First-principles data

Crystal & Symmetry & Case & Method & Remark & Result \\
\hline
Fe2RhCo & Cmcm & (001) surface, 8.3 Å film & DFT-PBE & - & mean distance to the closest neighbouring atom 2.455 Å; film thickness measured between the outermost atomic centers 6.293 Å; minimum nearest-neighbour distance 2.365 Å \\
Ni3Fe & I4/mmm & (100) surface, 3.5 Å film & DFT-PBE & - & mean distance to the closest neighbouring atom 2.407 Å; film thickness measured between the outermost atomic centers 1.659 Å; minimum nearest-neighbour distance 2.404 Å \\
Zr2TiSnN4Cl4 & Fmm2 & sheet, 3 layers & PBE+D3(BJ) & - & mean distance to the closest neighbouring atom 2.201 Å; thickness excluding van der Waals radii 21.65 Å; mean spacing of neighbouring layers 8.037 Å \\
WGeSi & - & (010) film, about 8 Å thick ({001} on the underlying tetragonal axes), with Pt for the outermost Ge & DFT-PBE & - & mean distance to the closest neighbouring atom 2.634 Å; thickness excluding van der Waals radii 7.065 Å; distance from a substituted site to the nearest host atom in the film 2.777 Å \\
(001) monoclinic IrCoGeSi surface & P2$_1$, #4 & 14.1 Å film & DFT (r2SCAN) & - & mean distance to the closest neighbouring atom 2.332 Å; film thickness measured between the outermost atomic centers 12.44 Å; minimum nearest-neighbour distance 2.251 Å \\
(100) tetragonal YPt$_2$Si$_2$ surface & P4/nmm, #129 & 4.2 Å film & DFT-PBE & - & mean distance to the closest neighbouring atom 2.494 Å; film thickness measured between the outermost atomic centers 2.550 Å; minimum nearest-neighbour distance 2.373 Å \\
(11$\bar{2}$0) rhombohedral TiCrC$_2$ surface & R$\bar{3}$m, #166 & 4.4 Å film & DFT (r2SCAN) & - & mean distance to the closest neighbouring atom 1.977 Å; film thickness measured between the outermost atomic centers 3.063 Å; minimum nearest-neighbour distance 1.915 Å \\
(001) orthorhombic MnP surface & Pnma, #62 & 8.7 Å film & DFT-PBEsol & doubtful & mean distance to the closest neighbouring atom 2.229 Å; film thickness measured between the outermost atomic centers 7.924 Å; minimum nearest-neighbour distance 2.218 Å \\
GaSbP6 & R3m & (11-20) surface, 18.2 Å film & DFT-PBEsol & - & mean distance to the closest neighbouring atom 2.302 Å; film thickness measured between the outermost atomic centers 17.71 Å; minimum nearest-neighbour distance 2.187 Å \\
(11$\bar{2}$0) rhombohedral ZrNbBSi surface & R3m, #160 & 6.8 Å film & DFT-PBE & - & mean distance to the closest neighbouring atom 2.312 Å; film thickness measured between the outermost atomic centers 5.764 Å; minimum nearest-neighbour distance 2.175 Å \\
(100) orthorhombic ordered PtGe$_{0.5}$Si$_{0.5}$ surface & Pmma, #51 & 7.5 Å film & DFT-PBE & - & mean distance to the closest neighbouring atom 2.479 Å; film thickness measured between the outermost atomic centers 5.271 Å; minimum nearest-neighbour distance 2.472 Å \\
(010) orthorhombic HfMoP$_2$ surface & Imm2, #44 & 6.8 Å film & DFT-PBE & - & mean distance to the closest neighbouring atom 2.506 Å; film thickness measured between the outermost atomic centers 5.604 Å; minimum nearest-neighbour distance 2.394 Å \\
(100) tetragonal In$_2$GaNSb$_2$ surface & I$\bar{4}$m2, #119 & 8.2 Å film & DFT-PBEsol & - & mean distance to the closest neighbouring atom 2.391 Å; film thickness measured between the outermost atomic centers 6.900 Å; minimum nearest-neighbour distance 2.110 Å \\
(10$\bar{1}$0) hexagonal AgCl surface & P6$_3$mc, #186 & 14.5 Å film & DFT-PBEsol & - & mean distance to the closest neighbouring atom 2.498 Å; film thickness measured between the outermost atomic centers 11.82 Å; minimum nearest-neighbour distance 2.453 Å \\
(001) Pd surface & - & 21.3 Å film & DFT-PBEsol & - & mean distance to the closest neighbouring atom 2.734 Å; film thickness measured between the outermost atomic centers 19.33 Å; minimum nearest-neighbour distance 2.721 Å \\
hexagonal BN & P$\bar{6}$m2, #187 & two-dimensional crystal, 1 layer & r²SCAN+rVV10 & - & mean distance to the closest neighbouring atom 1.444 Å; thickness excluding van der Waals radii 0.000 Å; a 2.501 Å \\
3R-MoTe$_2$ & - & two-dimensional crystal, 4 layers & rVV10 & - & mean distance to the closest neighbouring atom 2.765 Å; thickness excluding van der Waals radii 25.02 Å; mean spacing of neighbouring layers 7.123 Å \\
tetragonal CuSnO$_2$ & P4mm, #99 & two-dimensional crystal, 1 layer & PBE+D3(BJ) & - & mean distance to the closest neighbouring atom 2.022 Å; thickness excluding van der Waals radii 1.563 Å; a 3.821 Å \\
(100) orthorhombic TiIrO$_4$ surface & Cmmm, #65 & 6.4 Å film & DFT-PBEsol & - & mean distance to the closest neighbouring atom 1.900 Å; film thickness measured between the outermost atomic centers 5.694 Å; minimum nearest-neighbour distance 1.843 Å \\
(11$\bar{2}$0) rhombohedral WSiC$_2$ surface & R3m, #160 & 7.8 Å film & DFT-PBE & - & mean distance to the closest neighbouring atom 1.897 Å; film thickness measured between the outermost atomic centers 6.527 Å; minimum nearest-neighbour distance 1.807 Å \\
HfZr2N3 & I4/mmm & (110) surface, 6.8 Å film & DFT-PBEsol & - & mean distance to the closest neighbouring atom 2.193 Å; film thickness measured between the outermost atomic centers 4.735 Å; minimum nearest-neighbour distance 2.118 Å \\
(100) tetragonal YPtGa$_3$ surface & I$\bar{4}$m2, #119 & 4.1 Å film & DFT-PBEsol & - & mean distance to the closest neighbouring atom 2.640 Å; film thickness measured between the outermost atomic centers 3.073 Å; minimum nearest-neighbour distance 2.499 Å \\
(010) orthorhombic ordered Cd$_{0.5}$Zn$_{0.5}$O surface & Pmc2$_1$, #26 & 12.0 Å film & DFT-PBEsol & - & mean distance to the closest neighbouring atom 2.002 Å; film thickness measured between the outermost atomic centers 9.883 Å; minimum nearest-neighbour distance 1.940 Å \\
(11$\bar{2}$0) layered LiNbO$_2$ surface & - & 5.8 Å film & DFT-PBE & - & mean distance to the closest neighbouring atom 1.974 Å; film thickness measured between the outermost atomic centers 4.299 Å; minimum nearest-neighbour distance 1.956 Å \\